First-principles data

ZrTa2SiC4 (space group P3m1) by PBEsol → bulk modulus 190 GPa
intermetallic Fe7Co5PtNi (space group P4mm) by PBEsol+SOC → magnetic moment 2.10 μB/atom
intermetallic Fe2Pt3Pd2 (space group C2/m), spins 120° spiral by r2SCAN → theoretical band gap 0.00 eV
intermetallic In5Sn2 (space group C2/m), +1% uniaxial strain along [100] by r2SCAN → energy relative to the unstrained cell 0.353 meV/atom, uniaxial stress, positive in tension 0.505 GPa
In5BAs4Sb2 (space group P3m1) by SG4 → formation energy 0.16 eV/atom
Ba2SrCaS4 (space group Cmmm) by r2SCAN → energy relative to the P2/m order 41.20 meV/atom
intermetallic WMo6 (space group C2/m) by PET-OMat-S (machine-learned potential) → bulk modulus 254 GPa
La2S2Se (space group R-3m) by rev-vdW-DF2 → bulk modulus 29 GPa
Bi2Ge3O9 (space group P63/m), -2.4% biaxial strain in the (11-20) plane by HSE06+D3(BJ) → theoretical band gap 4.45 eV
barium cadmium tungsten oxide Ba2CdWO6 (space group Fm-3m), on the lattice of Ba2ZnWO6 by WC → theoretical band gap 2.84 eV
C12H12Cl12 (space group P-1) by rVV10 → volume 13.7 Å³/atom
intermetallic TbPdAl5 (space group P4/mmm) by HSE06 → magnetic moment 0.86 μB/atom